When WC-type SeZr is calculated with LDA, the ΔE_f is -1.52 eV/atom.

We ran PET-OMat-S+D3(BJ) (machine-learned potential) on AlBrI2 (P-1, triclinic) and found that its ΔE_f is -1.08 eV/atom.

When CoNiCu3Al5 intermetallic (P4mm, tetragonal) is calculated with PBEsol, the ΔE_f is -0.39 eV/atom.

We ran SevenNet-l3i5+D3(BJ) (machine-learned potential) on Br2H2Hf2SeTe (Pm, monoclinic) and found that its ΔE_f is -1.18 eV/atom.

When Al2AsGaP2 (I4mm, tetragonal) is calculated with PBEsol, the ΔE_f is -0.22 eV/atom.

We ran PBEsol on Ta3Ti3Ir2 intermetallic (R32, rhombohedral) and found that its ΔE_f is -0.56 eV/atom.

We ran LDA on MnFe3In4 intermetallic (P4/mmm, tetragonal) (remark: doubtful: it relaxed to a cell whose proportions differ from the given one's by over 8%) and found that its ΔE_f is 0.30 eV/atom.

When MgTaCoAu (P4mm) is calculated with r²SCAN, the ΔE_f is -0.12 eV/atom.

We ran r²SCAN on SSbSc4SeTe (P2/m, monoclinic) and found that its ΔE_f is -1.60 eV/atom.

We ran WC on CoPS (Pca21) and found that its ΔE_f is -0.72 eV/atom.

We ran OFR2 on Cl2F6Os (R-3, rhombohedral) (remark: doubtful: it includes the strain energy of another functional's geometry) and found that its ΔE_f is -1.29 eV/atom.

We ran PBEsol on Hf2Ni4ZnGa intermetallic (P-3m1, trigonal) and found that its ΔE_f is -0.54 eV/atom.

When the magnesium vanadium oxide MgVO2 (C2/m, monoclinic) is calculated with PBEsol, the ΔE_f is -2.21 eV/atom.

We ran HSE06 on SrEu3Mg4 intermetallic (P4/mmm, tetragonal) and found that its ΔE_f is -0.07 eV/atom.

We ran HSE06 on the calcium tin chloride CaSnCl4 (C2/m, monoclinic) (remark: doubtful: it includes the strain energy of another functional's geometry) and found that its ΔE_f is -1.73 eV/atom.

We ran PBEsol on Ba4TiRuO8 (Cmmm) and found that its ΔE_f is -2.66 eV/atom.

We ran PET-OMat-S (machine-learned potential) on Ta2NbC3 (Cmcm) and found that its ΔE_f is -0.60 eV/atom.

We ran r²SCAN on MgAgAs-type AuScSn and found that its ΔE_f is -0.87 eV/atom.

When Mg5PbSe4Te2 (P3m1, trigonal) is calculated with LDA (remark: doubtful: it includes the strain energy of another functional's geometry), the ΔE_f is -0.92 eV/atom.

We ran TPSS on Al2F2GeO8SiZn2 (C2, monoclinic) (remark: doubtful: it includes the strain energy of another functional's geometry) and found that its ΔE_f is -2.43 eV/atom.

When the uranium silver antimonide UAgSb2 (P4/nmm, tetragonal) is calculated with LDA, the ΔE_f is -0.13 eV/atom.

When SeTeTi (P-3m1, trigonal) is calculated with r2SCAN+rVV10, the ΔE_f is -1.07 eV/atom.

When the lanthanum lutetium silver oxide LaLuAg2O6 (R32, rhombohedral) is calculated with PBEsol, the ΔE_f is -1.72 eV/atom.

We ran r2SCAN+rVV10 on the tantalum tin platinum sulfide TaSn2PtS8 (P3m1, trigonal) and found that its ΔE_f is -0.70 eV/atom.